DFT results

formula & system & functional & remark & result \\
\hline
α-cristobalite SiO2(101) with 4.9 single silanols per nm² & band of the symmetric C-H stretch of CH2 bonded to C and Zn (one mode per cell) at the reacting site after the step O-SiMe3* + ZnEt2 → O-ZnEt* + SiMe3Et (earlier: SiMe3(NMe2) binds at O-H and loses NMe2 as HNMe2), 1.6 nm² cell & DFT-PBEsol & such values missed their lab check in r2SCAN+rVV10; the product may have lower forms & harmonic wavenumber 2925 1/cm \\
amorphous InGaZnO4 with 6.9 OH per nm² & band of the O-H stretch of weakly hydrogen-bonded OH bonded to In and Zn (one mode per cell) at the reacting site after the step O-H* + O-SiH2(NEt2)* → (O)2SiH2* + HNEt2 (earlier: SiH2(NEt2)2 binds at O-H and loses NEt2 as HNEt2), 1.2 nm² cell & r2SCAN+rVV10 & such values missed their lab check in r2SCAN+rVV10; one small patch, and a learned potential made the glass; the product may have lower forms & harmonic wavenumber 3718 1/cm; harmonic frequency with H replaced by D 2708 1/cm \\
H-saturated Si(100)-2×1 (two H per dimer, one on each Si) & band of the antisymmetric deformation of CH3 bonded to C (mixed with the scissor of CH2 bonded to C and N; 15 modes per cell) at the reacting site after the step Si-H* + Hf(NEt2)4 → Si-Hf(NEt2)3* + HNEt2, slab model with a cell area of 1.2 nm² & r2SCAN+rVV10 & the product may have lower forms & harmonic band position averaged over modes with intensities as weights 1469 1/cm; harmonic frequency with H replaced by D 1059 1/cm \\